Computed values

At the DFT (PBEsol) level, the Co-Pd-Ni compound CoPdNi2 (Pmm2, No. 25) shows an a-axis length of 2.561 Å, a cell length b of 4.093 Å, a lattice parameter c of 4.429 Å, a crystallographic density Dx of 10.11 g/cm³, a mean NN distance of 2.485 Å and a min. Ni–1NN distance of 2.464 Å.
As measured, CuGaS2 (chalcopyrite, I-42d) has a density of 4.35 g/cm³. At the DFT (r2SCAN) level, CuGaS2 (copper gallium sulfide) (Fdd2, No. 43) shows an a-axis length of 7.519 Å, a cell length b of 7.526 Å, a lattice parameter c of 10.51 Å, a crystallographic density Dx of 4.407 g/cm³ and a mean NN distance of 2.293 Å.